DFT results

| formula | case | theory | result |
|---|---|---|---|
| wurtzite GaN with 12.5% Mg and 12.5% Ti on the cation sublattice | stress-free, one Ga36Mg6Ti6N48 SQS, homogeneous ferroelectric reversal along the path through the layered-hexagonal nonpolar reference | r2SCAN+rVV10 | volume per cation site (at the transition state) 22.27 Å³; c/a ratio (at the transition state) 1.359; theoretical band gap (at the transition state) 1.7 eV |
| wurtzite AlN with Ca on 16.7% of the cation sites and Zr on 16.7% of the cation sites | (0001) film at +2% biaxial strain, one quasi-random Al32Ca8Zr8N48 cell | r2SCAN+rVV10 | volume per cation site 24.79 Å³; c/a ratio 1.493; mean internal parameter u 0.3999; mean in-plane stress (positive if tensile) 5.2 GPa |
| antipolar orthorhombic (Pbca) ZrO2 with Al on 12.5% of the cation sites, Ti on 6.25% of the cation sites and compensating vacancies on 3.12% of the O sites | stress-free, one quasi-random Zr26Al4Ti2O62 cell | r2SCAN+rVV10 | volume per cation site 32.62 Å³ |
| polar o-ZrO2 with 6.25% of the cations replaced by Y and 1.56% of the O sites left vacant as compensation | (111) film, -1% biaxial strain, Zr30Y2O63 SQS cell, homogeneous polarization switching with polar and spacer layers interchanged | r2SCAN+rVV10 | volume per cation site (at the transition state) 33.94 Å³; theoretical band gap (at the transition state) 4.0 eV |